Q: What does r2SCAN+rVV10 give for initially bare Ir(111), after adsorbing 5.2 Br per nm² (0.76 nm² cell) (remark: from a provisional projection)?
A: The initial mean ICOHP of intact Ir–Ir backbonds, surface Ir later bonded to 1 added Br is -1.53 eV and the average back-bond ICOHP to Ir after surface modification (unbroken bonds, surface Ir with 1 added Br) is -1.48 eV.